* tetragonal ZrPd14In (P4/mmm, #123), neutral missing Pd atom (VPd) (site 5 of 5), 32-atom supercell, elemental reference states: MACE-MPA-0 (machine-learned potential) defect formation energy 1.4 eV
* trigonal NaLiSiH6 (P312, #149), neutral missing Li atom (VLi), 72-atom supercell, elemental reference states: MACE-MPA-0 (machine-learned potential) defect formation energy 1.4 eV
* Bi2O2BrI, neutral I antisite on the Br site (IBr) in a sheet, 24-atom supercell, elemental reference states: hybrid DFT (HSE06) (remark: doubtful: it includes the strain energy of another functional's geometry) defect formation energy 0.4 eV
* HfZnGa2 (P4/mmm), neutral Hf vacancy, 32-atom cell, from the pure elements: DFT (r2SCAN) defect formation energy 1.9 eV
* Ti2Al (I4/mmm), neutral H interstitial, 27-atom cell, Ti-rich: DFT (r2SCAN) defect formation energy -0.6 eV
* tetragonal Sr2PdPt3Sb4 (P-4m2, #115), neutral Pd antisite on the Sb site (PdSb) (site 3 of 3), 30-atom supercell, elemental reference states: r²SCAN+SOC (remark: doubtful: it includes the strain energy of another functional's geometry) defect formation energy 1.7 eV
* monoclinic In4GaAl3P8 (Cm, #8), neutral missing In atom (VIn) (site 3 of 3), 32-atom supercell, elemental reference states: r²SCAN+rVV10 defect formation energy 3.7 eV
* monoclinic Ba2SiSe5 (Cm, #8), neutral missing Si atom (VSi), 32-atom supercell, elemental reference states: mBEEF (remark: doubtful: it includes the strain energy of another functional's geometry) defect formation energy 3.4 eV
* Tl3In2I5 (C2/m), neutral I vacancy (next to 1 In and 5 Tl), 30-atom cell, from the pure elements: optB88-vdW (remark: doubtful: it includes the strain energy of another functional's geometry) defect formation energy 3.1 eV
* orthorhombic Pt2NiCu9 (Cmmm, #65), neutral B interstitial (B_i), 24-atom supercell, elemental reference states: PET-OMat-S (machine-learned potential) defect formation energy 0.4 eV
* monoclinic Cd5Zn5S8Se2 (Cm, #8), neutral missing S atom (VS) (site 4 of 8), 40-atom supercell, elemental reference states: hybrid DFT (HSE06) (remark: doubtful: it includes the strain energy of another functional's geometry) defect formation energy 2.7 eV
* Hf2Zr2SnSe10 (P-3m1), neutral Se vacancy (site 3 of 5), 45-atom cell, from the pure elements: r²SCAN-L (remark: doubtful: it includes the strain energy of another functional's geometry) defect formation energy 3.3 eV
* cubic Ta2WMo (F-43m, #216), neutral missing Mo atom (VMo), 32-atom supercell, elemental reference states: hybrid DFT (HSE06) (remark: doubtful: it includes the strain energy of another functional's geometry) defect formation energy 4.9 eV
* Zn2Cr3GaSe8 (R-3m), neutral Se vacancy (next to 2 Cr, 1 Ga and 1 Zn), 28-atom cell, from the pure elements: DFT-PBEsol (remark: not the ground state) defect formation energy 2.8 eV
* cubic V3Zn2N (P4_132, #213), neutral missing Zn atom (Va_Zn), 24-atom supercell, elemental reference states: DFT-PBEsol defect formation energy 2.2 eV
* orthorhombic NaBaTa2O6 (Cmmm, #65), neutral Na antisite on the Ta site (NaTa), 30-atom supercell, elemental reference states: MACE-MPA-0 (machine-learned potential) defect formation energy 2.7 eV
* orthorhombic SrCaCuGe2Si (Fmmm, #69), neutral missing Sr atom (VSr), 24-atom supercell, elemental reference states: SevenNet-l3i5 (machine-learned potential) defect formation energy 2.7 eV
* orthorhombic Ca6AgGa5 (Cmmm, #65), neutral missing Ca atom (VCa) (next to 2 Ag and 6 Ga), 36-atom supercell, elemental reference states: PET-OMAD-S (machine-learned potential) defect formation energy 1.5 eV
* monoclinic In6GaSn2 (C2/m, #12), neutral Ga antisite on the Sn site (GaSn), 27-atom supercell, elemental reference states: SCAN+rVV10 (remark: doubtful: it includes the strain energy of another functional's geometry) defect formation energy 0.1 eV
* monoclinic Li3SbNi2O6 (C2/m, #12), neutral Li antisite on the Ni site (LiNi), 36-atom supercell, elemental reference states: r²SCAN+rVV10 (remark: doubtful: it includes the strain energy of another functional's geometry) defect formation energy -1.1 eV
* Sc6PtTe2 (P31m), neutral N interstitial, 27-atom cell, from the pure elements: hybrid DFT (HSE06) (remark: doubtful: it includes the strain energy of another functional's geometry) defect formation energy -1.9 eV
* Ti5Mo3 (Pmm2), neutral Mo-on-Ti antisite (site 4 of 4), 32-atom cell, Mo-rich: hybrid DFT (HSE06) (remark: doubtful: it includes the strain energy of another functional's geometry) defect formation energy 0.0 eV
* trigonal Hf2TaSnS8 (P3m1, #156), neutral missing S atom (VS) (site 7 of 8), 48-atom supercell, elemental reference states: r²SCAN+SOC (remark: doubtful: it includes the strain energy of another functional's geometry) defect formation energy 4.3 eV
* SrMg4Pd2 (P42/mnm), neutral Mg-on-Pd antisite, 28-atom cell, from the pure elements: DFT (r2SCAN) defect formation energy 2.0 eV